Calculated properties

formula & symmetry & functional & remark & result \\
\hline
Pt2SeS & P-4m2, no. 115 & r²SCAN & signs depend on the cell's orientation & piezoelectric polarisation per unit strain, e15 -0.13 C/m²; piezoelectric polarisation per unit strain, e31 0.02 C/m² \\
Ca4Hf4O11 & Pm & r²SCAN & signs depend on the cell's orientation & piezoelectric polarisation per unit strain, e31 -0.43 C/m²; piezoelectric polarisation per unit strain, e32 -0.22 C/m²; piezoelectric polarisation per unit strain, e33 -0.54 C/m²; piezoelectric polarisation per unit strain, e35 -0.42 C/m² \\
BiGaTeO6 & P312, no. 149 & r²SCAN & signs depend on the cell's orientation & piezoelectric polarisation per unit strain, e14 -0.14 C/m²; piezoelectric polarisation per unit strain, e22 0.43 C/m² \\
HoNiSb & F-43m, no. 216 & r²SCAN & signs depend on the cell's orientation & piezoelectric polarisation per unit strain, e14 0.34 C/m² \\
CaHPO4 & P1 & r²SCAN & signs depend on the cell's orientation & piezoelectric polarisation per unit strain, e11 0.09 C/m²; piezoelectric polarisation per unit strain, e12 -0.02 C/m²; piezoelectric polarisation per unit strain, e13 -0.08 C/m²; piezoelectric polarisation per unit strain, e14 0.02 C/m²; piezoelectric polarisation per unit strain, e15 0.02 C/m²; piezoelectric polarisation per unit strain, e16 -0.03 C/m² \\
Mg2Si5N8 & Cc, no. 9 & r²SCAN & signs depend on the cell's orientation & piezoelectric polarisation per unit strain, e31 0.10 C/m²; piezoelectric polarisation per unit strain, e32 0.25 C/m²; piezoelectric polarisation per unit strain, e33 -0.26 C/m²; piezoelectric polarisation per unit strain, e35 0.18 C/m² \\
SrCaGe2N4 & I-4, no. 82 & r²SCAN & signs depend on the cell's orientation & piezoelectric polarisation per unit strain, e14 0.54 C/m²; piezoelectric polarisation per unit strain, e15 0.24 C/m²; piezoelectric polarisation per unit strain, e31 0.34 C/m²; piezoelectric polarisation per unit strain, e36 2.42 C/m² \\
Sc11Nb3O24 & P1 & r²SCAN & signs depend on the cell's orientation & piezoelectric polarisation per unit strain, e21 0.21 C/m²; piezoelectric polarisation per unit strain, e22 0.41 C/m²; piezoelectric polarisation per unit strain, e23 0.50 C/m²; piezoelectric polarisation per unit strain, e24 -0.05 C/m²; piezoelectric polarisation per unit strain, e25 -0.16 C/m²; piezoelectric polarisation per unit strain, e26 -0.17 C/m² \\
GeSbF5 & P1, no. 1 & r²SCAN+rVV10 and r²SCAN & signs depend on the cell's orientation & piezoelectric polarisation per unit strain, e11 0.27 C/m²; piezoelectric polarisation per unit strain, e12 -0.07 C/m²; piezoelectric polarisation per unit strain, e13 -0.09 C/m²; piezoelectric polarisation per unit strain, e14 0.23 C/m²; piezoelectric polarisation per unit strain, e15 -0.69 C/m²; piezoelectric polarisation per unit strain, e16 -0.32 C/m² \\
MgGaAlO4 & P4122, no. 91 & r²SCAN & signs depend on the cell's orientation & piezoelectric polarisation per unit strain, e14 0.00 C/m² \\
Be(H2PO2)2 & P41212, no. 92 & r²SCAN+rVV10 and r²SCAN & signs depend on the cell's orientation & piezoelectric polarisation per unit strain, e14 0.03 C/m² \\
Mg2ZnTe3 & Cc, no. 9 & r²SCAN+rVV10 and r²SCAN & signs depend on the cell's orientation & piezoelectric polarisation per unit strain, e31 0.05 C/m²; piezoelectric polarisation per unit strain, e32 0.05 C/m²; piezoelectric polarisation per unit strain, e33 -0.11 C/m²; piezoelectric polarisation per unit strain, e35 0.00 C/m² \\
Zn2TiON2 & Cmc21 & r²SCAN & signs depend on the cell's orientation & piezoelectric polarisation per unit strain, e15 -0.06 C/m²; piezoelectric polarisation per unit strain, e24 -0.47 C/m²; piezoelectric polarisation per unit strain, e31 0.47 C/m²; piezoelectric polarisation per unit strain, e32 -0.18 C/m²; piezoelectric polarisation per unit strain, e33 1.11 C/m² \\